Calculated properties

- Nb4N3 [I4/mmm], bound H–vacancy pair, with the vacancy on the Nb site,, energetically most favorable Nb site, H adjacent to 5 Nb: r²SCAN+rVV10 on rescaled r²SCAN geometries (remark: not checked against measurements) vacancy trapping energy of interstitial hydrogen neglecting zero-point energy (positive when trapping is favorable) 0.21 eV, E_b(H–vacancy) for interstitial H (positive = bound, incl. r²SCAN ZPE) 0.22 eV